Calculated properties

We ran LDA on cobalt-site platinum (Pt$_{\mathrm{Co}}$) in L12 Co$_3$V (1 of 24 replaced) and found that its density of states within about 0.4 eV of the Fermi level is 1.027 states/eV per atom.
We ran HSE12s on tungsten-site tantalum (Ta$_{\mathrm{W}}$) in ordered W$_{0.5}$Mo$_{0.5}$Ni [P4/mmm, tetragonal] (1 of 8 replaced) and found that its density of states within about 0.4 eV of the Fermi level is 0.636 states/eV per atom.